fcc Al symmetric tilt Σ5 (210)/[001] GB with O solute, Γ = 1/0.89 atoms/nm²
functional: RPBE
remark: the same calculation in r2SCAN missed its lab check
impurity segregation energy at the preferred site with respect to an interstitial position in bulk Al (negative = exothermic): -0.14 eV